Simulation summary

With r²SCAN, we obtain for an H atom (neighbours Ga at 1.60 Å (which has 4 O); nearest O at 2.48 and 2.48 Å) at an O vacancy holding two H (charge 0; as two H on metals; the missing O was bonded to 3 Ga; nearest metals Ga at 1.6 Å, Ga at 2.1 Å, Ga at 2.8 Å, Ga at 2.9 Å and Zn at 3.3 Å) in InGaZnO4 (amorphous, quench rate = 3 K/ps) (remark: such values missed their lab check, which had only other elements; a learned potential made the glass; includes a lasting rearrangement of the glass) a quadrupole coupling C_Q of ²H of 0.060 MHz and a field-gradient asymmetry η of 0.30. Calculations on the gas-phase dissociation InMe3(SMe2) → InMe2(SMe2) + CH3 with ωB97M-V//ωB97X-D3(BJ) (remark: not checked against measurements) yield a bond dissociation energy at 0 K of 2.84 eV. Calculations on the point defect Si_O in rutile TiO2 with r²SCAN with HSE06 band edges (remark: a further charge may be stable) yield a lowest stable charge of 2 e. Calculations on wurtzite AlN with Er on 4.17% of the cation sites (stress-free, one quasi-random Al46Er2N48 cell, uniform polarization reversal through the layered hexagonal structure) with r²SCAN+rVV10 (remark: 4f levels left out) yield a volume per cation site (at the transition state) of 20.09 Å³, a c/a ratio (at the transition state) of 1.294 and a calculated band gap (at the transition state) of 3.67 eV.